DFT results

3C-SiC in F-43m, Zn on Si's site
functional: DFT-HSE06
distance from the Zn atom to its nearest neighbour, C (charge +1): 2.06 Å
displacement of the Zn atom from the lattice site (charge +1): 0.01 Å
distance from the Zn atom to its nearest neighbour, C (charge 0): 1.98 Å
displacement of the Zn atom from the lattice site (charge 0): 0.07 Å
distance from the Zn atom to its nearest neighbour, C (charge -1): 2.01 Å
displacement of the Zn atom from the lattice site (charge -1): 0.08 Å